Computed values

r²SCAN predicts that Y8Ge3PS4 (R-3m, rhombohedral) has a cell volume per atom of 23.3 Å³ per atom.